According to HSE06@PBE, PbAl2HfO6 [P4/mmm, #123] (lattice parameters set to BaAl2HfO6 values) has a computed VBM–CBM gap of 3.5 eV. According to PBE0, Zn6GaAl3O12 [Cm] (+2% uniaxial strain along [001]) has a computed VBM–CBM gap of 3.9 eV. According to LDA, Sr2AlNbO6 [P4/mmm] (+1.6% biaxial strain in the (001) plane) has a computed VBM–CBM gap of 0.5 eV. At the optB88-vdW level, SbBP2 [P-3m1, #164] shows a computed VBM–CBM gap of 0.0 eV. According to HSE06, La2FeTiO6 [Fm-3m, #225] has a computed VBM–CBM gap of 0.0 eV. According to HSE06@PBE, ordered In0.5Ga0.5P [P3m1, #156] (50% unlike-species pairs, P3m1 ordering) has a computed VBM–CBM gap of 1.6 eV. When In0.5Ga0.5P (alloy, F-43m) is measured, the band gap is 1.9 eV (298 K, direct, random alloy (disordered Ga/In)). At the HSE06@PBE level, Na6AsPSe8 [P-4, #81] shows a computed VBM–CBM gap of 1.5 eV. According to optB88-vdW, ordered Ta0.75Nb0.25C [I4/mmm, #139] (uniaxial [100] strain of -0.75%) has a computed VBM–CBM gap of 0.0 eV. At the PBEsol level, Hf4VN3 [P6_3/mmc, #194] shows a computed VBM–CBM gap of 0.0 eV. At the PBEsol level, RuCo2Si6 [Immm] (at 7.5 GPa) shows a computed VBM–CBM gap of 0.0 eV. According to r2SCAN, Ni3Si5Bi [P3m1, #156] has a computed VBM–CBM gap of 0.0 eV. At the PBE level, SnGeSSe3 [P3m1] (remark: doubtful: the gap is so narrow that the bands may be crossed or inverted) shows a computed VBM–CBM gap of 0.1 eV.